formula & symmetry & experiment & functional & result \\
\hline
pilsenite (Bi4Te3) & R-3m & density = 8.45 g/cm³ (pilsenite) & vdW-DF-cx & crystal density 8.55 g/cm³; energy relative to competing phases -11 meV atom⁻¹; density of states at the Fermi energy 0.02 per eV per atom \\
orthorhombic CuGeAsTe & Pmn21 & - & r2SCAN meta-GGA & crystal density 5.78 g/cm³; energy relative to competing phases 15 meV atom⁻¹; cohesive energy per atom 3.31 eV per atom; density of states at the Fermi energy 0.14 per eV per atom \\